According to r2SCAN on HSE06 geometries, C incorporated on the O sublattice in MgO (charge +2, spin 1, about C2v symmetry, nucleus: O with 6 Mg at 2.08 to 2.14 Å, 3.27 Å from the atom with the most spin, mean of 4 alike) (remark: this charge is never the stable one) has a ¹⁷O CQ of -0.48 MHz and a net spin within the atom's Voronoi cell of 0.010 electrons.

According to HISS, P incorporated on the Al sublattice in alpha-Al2O3 (R-3c, #167) (net spin 1 μB at charge -1 and 0 μB at charge -2) (remark: such values missed their lab check) has a relaxation energy in charge state -1, from the equilibrium geometry of charge state -2 of 2.14 eV, a Huang–Rhys factor on the q = -1 potential energy surface, starting from the q = -2 structure of 44, an effective phonon energy at charge -1, -1/-2 configuration coordinate of 43 meV, a relaxation energy in charge state -2, from the equilibrium geometry of charge state -1 of 1.83 eV, a Huang–Rhys factor on the q = -2 potential energy surface, starting from the q = -1 structure of 41 and an effective phonon energy at charge -2, -1/-2 configuration coordinate of 38 meV.

At the optB88-vdW//rev-vdW-DF2 level, the surface reaction CNH(ads) → NH(ads) + C(ads) on Ru/Si-terminated, CsCl-structured RuSi(110) (remark: the same calculation in rev-vdW-DF2 missed its lab check) shows an intrinsic activation energy of the surface step, from the adsorbed reactant of 1.92 eV.

At the r2SCAN+rVV10 level, Ca-doped wurtzite ZnO with Ca on 16.7% of cation sites (stress-free, one quasi-random Zn40Ca8O48 cell) (remark: not checked against measurements) shows a static dielectric constant perpendicular to c at fixed strain of 8.37 and an ε33^S (static) of 9.85.

At the r2SCAN+rVV10//rev-vdW-DF2 level, crystalline Ru(GeCl3)2(CO)4 (molecular crystal, space group P21, 4 formula units per primitive cell) (remark: the same calculation in rev-vdW-DF2 missed its lab check on differences between like compounds) shows a static energy of sublimation ΔE_sub, phonons and molecular vibrations excluded of 114.1 kJ/mol and an approximate solid-to-gas enthalpy change at 298 K (static energy change − 2RT) of 109.2 kJ/mol.

At the r2SCAN+rVV10 level, an epitaxial two-monolayer Nb film constrained to the in-plane lattice of its W(110) substrate (remark: the added element's arrangement is assumed) shows a work function Φ of 4.84 eV.

At the rev-vdW-DF2 level, Si(CH3)2(OCH(CH2N(CH3)2)(CH3)) adsorbed on Cu(111) shows an O-Si bond length of the adsorbed species of 1.73 angstrom and a longest intra-adsorbate Si-C bond length of 1.90 angstrom.

According to LAK + Landauer transport, the extrinsic stacking fault on (1 1 1) with displacement vector 1/6[1 1 -2] on each of two planes in fcc Al (remark: the same calculation in r2SCAN missed its lab check) has a resistance–area product (RA) of 0.130 fΩ m², a R̄ of 15.1 % and a Landauer conductance per unit cross-sectional area of 1.166 ×10¹⁵ S/m².

According to r2SCAN+rVV10, a free-standing (110) film of 12 cation layers cut from polar orthorhombic (Pca21) HfO2 (polar axis c, bare) (remark: not checked against measurements) has a mean surface M–(μ_2-O) bond distance of 2.00 angstrom, an average Bader charge of 2-fold coordinated surface O of -1.26 e, a mean surface M–(μ_3-O) bond distance of 2.10 angstrom and an average Bader charge of 3-fold coordinated surface O of -1.31 e.

At the DFT (PBEsol) level, the Al–vacancy pair moving on the Ir sublattice in Ir (path: the lowest for long-range travel) shows a migration energy of 2.52 eV.

According to r2SCAN+rVV10, Pt(MeCp)Me3 adsorbed on Si0.5Ge0.5(100), with OH on each dimer's Si and H on its Ge, on alternate sides of the row (coverage 0.82 per nm², intact) (remark: one random arrangement of the alloy) has a shortest non-bonded adsorbate Pt to surface H distance of 2.57 angstrom and a largest change in Pt–C bond distance upon adsorption of -0.029 angstrom.

According to transition-state theory on optB88-vdW//r2SCAN+rVV10, tetrakis(dimethylamido)molybdenum adsorbed on hydroxylated m-ZrO2(-111), bridging OH coverage 4.5 nm⁻² (1.33 nm² cell) (remark: not checked against measurements; includes a rearrangement of the surface) has an Arrhenius Ea for molecular desorption at 250 °C of 1.21 eV, a log10 of the molecular desorption rate constant in s⁻¹ at 150 °C of 8.0, a log10 of the molecular desorption rate constant in s⁻¹ at 250 °C of 10.8 and a log10 of the molecular desorption rate constant in s⁻¹ at 350 °C of 12.6.